Computed values

Task: estimate the r²SCAN result for Sr2YSbO6 (space group P21/c).
Answer: mean Bader basin volume (Sr) 16.6 Å³, mean Bader basin volume (Y) 11.9 Å³, mean Bader basin volume (Sb) 8.8 Å³ and mean Bader basin volume (O) 14.4 Å³

Q: What does r²SCAN give for hexagonal La₆IrGe₂ (space group #189)?
A: The mean Bader basin volume (La) is 26.1 Å³, the mean Bader basin volume (Ir) is 34.2 Å³ and the mean Bader basin volume (Ge) is 34.0 Å³.

Q: What does r2SCAN+rVV10 give for Ba6IrS2Br3 (space group C2/m)?
A: The mean Bader basin volume (Ba) is 29.5 Å³, the mean Bader basin volume (Ir) is 44.4 Å³, the mean Bader basin volume (S) is 36.9 Å³ and the mean Bader basin volume (Br) is 42.0 Å³.

Task: estimate the r²SCAN result for hexagonal Ba₅Ga₂Al₃Sn (space group #187).
Answer: mean Bader basin volume (Ba) 30.4 Å³, mean Bader basin volume (Ga) 34.6 Å³, mean Bader basin volume (Al) 22.4 Å³ and mean Bader basin volume (Sn) 59.0 Å³

Task: estimate the r²SCAN result for Sc2MgMnC (space group P4/mmm).
Answer: mean Bader basin volume (Sc) 13.0 Å³, mean Bader basin volume (Mg) 19.3 Å³, mean Bader basin volume (Mn) 23.9 Å³ and mean Bader basin volume (C) 16.0 Å³

Q: What does r²SCAN give for OsGa2 (space group Fddd)?
A: The mean Bader basin volume (Os) is 19.0 Å³ and the mean Bader basin volume (Ga) is 11.7 Å³.

Q: What does r²SCAN give for rhombohedral NaBi₂RhO₆ (space group #146)?
A: The mean Bader basin volume (Na) is 7.8 Å³, the mean Bader basin volume (Bi) is 16.8 Å³, the mean Bader basin volume (Rh) is 11.3 Å³ and the mean Bader basin volume (O) is 13.9 Å³.

Task: estimate the r2SCAN+U result for monoclinic Hg₂PuF₄ (space group #12).
Answer: mean Bader basin volume (Hg) 33.0 Å³, mean Bader basin volume (Pu) 18.3 Å³ and mean Bader basin volume (F) 18.1 Å³

Q: What does r2SCAN+rVV10 give for monoclinic C₁₄H₁₂CdO₈S (space group #13)?
A: The mean Bader basin volume (Cd) is 16.3 Å³, the mean Bader basin volume (H) is 4.6 Å³, the mean Bader basin volume (C) is 10.4 Å³, the mean Bader basin volume (O) is 17.0 Å³ and the mean Bader basin volume (S) is 6.9 Å³.

Q: What does r2SCAN+rVV10 give for monoclinic CsAgHg₂Cl₆ (space group #15)?
A: The mean Bader basin volume (Cs) is 36.4 Å³, the mean Bader basin volume (Ag) is 23.7 Å³, the mean Bader basin volume (Hg) is 22.7 Å³ and the mean Bader basin volume (Cl) is 30.8 Å³.

Q: What does r²SCAN give for monoclinic SrPdGe (space group #14)?
A: The mean Bader basin volume (Sr) is 19.9 Å³, the mean Bader basin volume (Pd) is 25.5 Å³ and the mean Bader basin volume (Ge) is 25.3 Å³.

Task: estimate the r²SCAN result for monoclinic Ni₂ZnP₂ (space group #12).
Answer: mean Bader basin volume (Ni) 11.1 Å³, mean Bader basin volume (Zn) 12.6 Å³ and mean Bader basin volume (P) 15.0 Å³